{"formula": "grain-boundary Ni in fcc Rh, S11 (113)[1-10] symmetric tilt boundary", "case": "solute on the Rh site 2.3 Å away from the interface plane, boundary area of 0.84 nm² per solute atom", "xc": "r2SCAN", "remark": "this method missed its lab check", "ΔE_seg (bulk Rh substitutional reference, negative = exothermic segregation) [eV]": 0.02}